DFT results

| crystal | case | functional | remark | segregation energy from a substitutional site in bulk Si (negative if bound) [eV] |
|---|---|---|---|---|
| B replacing Si at the Σ5 (310)/[001] symmetric tilt GB in diamond-cubic Si | substitutional on Si, 3.5 Å off the boundary plane, supercell charge 0, area per solute 0.94 nm² | r²SCAN | not checked against measurements; a carrier is delocalized, so it depends on the cell's size | -0.04 |